DFT results

At the DFT-LDA level, the (010) facet of HfPtGe2 in No. 31 (slab thickness = 11.7 Å) (remark: doubtful: it includes the strain energy of another functional's geometry) shows a γ_surf of 1.58 J/m².
At the DFT (PBE) level, the (11-20) facet of Sc3InN4 in No. 166 (slab thickness = 8.1 Å) shows a γ_surf of 2.32 J/m².
According to DFT (PBEsol), the (110) facet of gallium(III) phosphide (slab thickness = 5.8 Å) has a γ_surf of 0.94 J/m². As measured, it has a surface energy of 1.5 J/m² (single crystal, (110) face, indentation bend fracture).
According to DFT (PBE), the (110) facet of chalcopyrite silver gallium diselenide (slab thickness = 6.4 Å) has a γ_surf of 0.26 J/m².
According to r2SCAN+SOC, the (010) facet of ZrNb2 in No. 69 (slab thickness = 14.8 Å) (remark: doubtful: it includes the strain energy of another functional's geometry) has a γ_surf of 1.85 J/m².
At the DFT (PBEsol) level, the (010) facet of GeSiO4 in No. 9 (slab thickness = 13.3 Å) (remark: doubtful: it includes the strain energy of another functional's geometry) shows a γ_surf of 1.12 J/m².
At the DFT (PBEsol) level, the (110) facet of CsCl-type YCu (slab thickness = 12.1 Å) shows a γ_surf of 1.20 J/m².
At the PBE+D3(BJ) level, the (110) facet of SnSeS in No. 74 (slab thickness = 13.5 Å) (remark: doubtful: it includes the strain energy of another functional's geometry) shows a γ_surf of 0.46 J/m².
According to r2SCAN meta-GGA, the (100) surface of AgInSe2 in P4/nmm (5.9 Å film) has a γ_surf of 0.58 J/m².
At the EAM (force field) level, the (010) facet of TaWMo in No. 65 (slab thickness = 20.3 Å) shows a γ_surf of 2.29 J/m².
According to r2SCAN meta-GGA, the (11-20) facet of copper indium oxide in No. 160 (slab thickness = 6.9 Å) (remark: doubtful: it includes the strain energy of another functional's geometry) has a γ_surf of 0.81 J/m².
At the DFT-LDA level, the (11-20) facet of Na3LiS4 in No. 187 (slab thickness = 10.8 Å) (remark: doubtful: it includes the strain energy of another functional's geometry) shows a γ_surf of 0.48 J/m².